First-principles data

According to r2SCAN+D4, 2H-tantalum disulphide [P6$_3$/mmc] has a shear modulus μ of 30 GPa and an elastic modulus (E) of 75 GPa.